TaRu3Al2 in P4/mmm, (110) surface, 6.5 Å film
functional: PBEsol
remark: doubtful
mean density of states in a window of roughly ±0.2 eV centred on E_F: 0.994 states/eV per atom

Zn₃Hf₂, (001) film, roughly 8 angstroms thick
functional: PBEsol
work function: 4.4 eV